First-principles data

At the DD-PBE0 on HSE06 geometries level, gold on the silicon site (Au(Si)) in alpha-quartz SiO2 (P3221) (charge +1, spin 1, about C1 symmetry, nucleus: O with 1 Si at 1.65 Å and 1 Au at 1.87 Å, 1.87 Å from the atom with the most spin, the lower in isotropic coupling's size of 2 such) shows an isotropic hyperfine parameter a for ¹⁷O of -11.7 MHz, a uniaxial hyperfine constant b of the oxygen-17 nucleus (A∥ = a + 2b) of -24.7 MHz, a ¹⁷O nuclear quadrupole coupling e²Qq/h of 7.71 MHz and a Voronoi spin population of the atom of 0.283 electrons.